With HSE06-D3(BJ)//r²SCAN+rVV10, we obtain for the reaction O-H* + O-HfCl3* → (O)2HfCl2* + HCl (later ligand exchange; following O-H* + HfCl4 → O-HfCl3* + HCl; the grafted Hf is bonded to one O and one OH of the surface) on Si(100)-(2×1), with one OH and one H on each dimer, and every OH on the same side of the row (1.18 nm² cell) (remark: r2SCAN+rVV10 missed its lab check on barriers) an activation barrier of 0.69 eV, a reverse barrier (from the adsorbed products) of 0.35 eV and an overall barrier (largest rise from any state to a later one, desorption included) of 0.81 eV.
With HSE06-D3(BJ)//r²SCAN+rVV10, we obtain for the etch step HF(g) → F (on 1 Ga) + H (on 1 As) (HF splitting its H-F bond, starting over Ga and As) on pristine GaAs(110) (1.35 nm² cell) (remark: not checked against measurements) an activation barrier (from the adsorbed state) of 0.43 eV, a transition-state energy (relative to the separated reactants) of -0.06 eV and a reverse barrier of 0.49 eV.
With r²SCAN+rVV10, we obtain for the reaction O-H* + Mo(C6H6)2 → O-Mo(C6H6)(C6H6·H)* at a full inhibitor layer of acetic acid (bound by AcOH + OH* → C2H3O2* + H2O; 3.4 per nm²), less one molecule per cell, on amorphous SiO2 film surface with an areal OH density of 4.1/nm² (1.45 nm² cell) (remark: not checked against measurements; an unconfirmed saddle; one patch of a glass that a learned potential made; the slab has a lower form) an activation barrier (from the adsorbed state) of 1.75 eV.
Calculations on the reaction OH* + AcOH → OAc* + H2O (AcOH = acetic acid) on amorphous Al2O3 film surface with an areal OH density of 7.2/nm² (1.11 nm² cell) with HSE06-D3(BJ)//r²SCAN+rVV10 (remark: r2SCAN+rVV10 missed its lab check on barriers; includes a surface proton's move; one patch of a glass that a learned potential made; the slab has a lower form) yield an activation barrier (from the adsorbed state) of 0.55 eV.
With r²SCAN+rVV10, we obtain for the etch step CF3I(g) → CF3 (on 2 Mg and 1 O) + I (on 2 Mg) (CF3I breaking its C-I bond) on pristine MgO(100) (1.41 nm² cell) (remark: not checked against measurements; a lower path may exist) an activation barrier (from the adsorbed state) of 2.12 eV, a transition-state energy (relative to the separated reactants) of 1.67 eV, a reverse barrier of 3.34 eV and an overall barrier (largest rise from any state to a later one) of 2.12 eV.
Calculations on the reaction SiH3* → SiH2* + H* (decomposition of an adsorbed fragment; the group's H moves to a surface Si atom that is three or more bonds from its site, and its Si atom bonds to a surface Si atom that is bonded to its site) at the two atoms of one dimer (Si-SiH3 and Si-H) on otherwise bare Si(001)-(2×1) with one Ge atom immediately beneath the site (2.36 nm² cell) with RPBE//r²SCAN+rVV10 (remark: r2SCAN+rVV10 missed its lab check on barriers; a bare dimer is flat rather than buckled in some state; a spin crossing wasn't calculated; a structure isn't fully relaxed) yield an activation barrier of 1.13 eV.
With rev-vdW-DF2//r²SCAN+rVV10, we obtain for the reaction CoCp2 → C10H9Co* + H* (by C-H scission; CoCp2 = bis(cyclopentadienyl)cobalt) at a full inhibitor layer of (dimethylamino)trimethylsilane (bound by SiMe3(NMe2) → SiC5H14N* + ½ H2; 2.0 per nm²) on pristine Co(0001) (1.47 nm² cell) (remark: not checked against measurements; its electronic state is in doubt; the inhibitors move aside, over an unknown barrier) an activation barrier (from the adsorbed state) of 0.39 eV and a reaction energy (from the separated reactants to the adsorbed products) of -0.84 eV.
With ωB97M-V//r²SCAN+rVV10, we obtain for the reaction CH3O3S* + H2O → MeSO3H + OH* at a full inhibitor layer of methanesulfonic acid (bound by MeSO3H + NH2* → CH3SO3* + NH3; 3.4 per nm²) on amorphous Si3N4 with 4.3 NH2 and 4.3 NH per nm² (1.16 nm² cell) (remark: r2SCAN+rVV10 missed its lab check on layers' densities and losses; its edge-sharing tetrahedra may be unusually reactive; one patch of a glass that a learned potential made; the slab has a lower form) an activation barrier (from the adsorbed state) of 1.70 eV, a transition-state energy (relative to the separated reactants) of 1.10 eV, a reaction energy (from the separated reactants to the adsorbed products) of -0.48 eV, a reaction energy (from the separated reactants to the separated products) of 0.86 eV, a reaction energy (from the separated reactants to the separated products, with the surface annealed) of 0.71 eV and a desorption energy of the gaseous product of 1.34 eV.
With rev-vdW-DF2//r²SCAN+rVV10, we obtain for the reaction C4H9S* + H* → BuSH at a full inhibitor layer of butanethiol (bound by BuSH + OH* → C4H9S* + H2O; 3.0 per nm²) on hydroxylated (-111) surface of monoclinic ZrO2, with 4.5 bridging OH groups per nm² (1.33 nm² cell) (remark: r2SCAN+rVV10 missed its lab check on layers' densities and losses) an activation barrier of 0.87 eV, a reaction energy (to the adsorbed products) of 0.84 eV, a reaction energy (to the separated products) of 1.76 eV and a desorption energy of the gaseous product of 0.93 eV.
With r²SCAN+rVV10, we obtain for the etch step (*Ge)2(*GeF)GeF + HF(g) → (*Ge)2GeF2 + *GeHF (HF breaking the Ge-Ge dimer bond) on (2×1) Ge(100) with one fluorine atom chemisorbed on each atom of the surface dimers (1.28 nm² cell) (remark: this method missed its lab check on barriers) an activation barrier (from the adsorbed state) of 1.26 eV, a transition-state energy (relative to the separated reactants) of 0.75 eV and a reverse barrier of 1.70 eV.
Calculations on the reaction phenol → C6H5O* + H* (by C-H scission, with the H going to the surface's N) on clean TiN(100) surface (1.16 nm² cell) with rev-vdW-DF2//r²SCAN+rVV10 (remark: r2SCAN+rVV10 missed its lab check on barriers) yield an activation barrier (from the adsorbed state) of 1.31 eV and a transition-state energy (relative to the separated reactants) of 0.38 eV.
With optB88-vdW//r²SCAN+rVV10, we obtain for the reaction RuO4 → RuO3* + O* on (2×2) oxygen-covered Ru(0001) surface (¼ ML in threefold hcp sites) (1.01 nm² cell) (remark: r2SCAN+rVV10 missed its lab check on barriers; a lower, reacted state exists; its electronic state is in doubt) an activation barrier (from the adsorbed state) of 0.32 eV.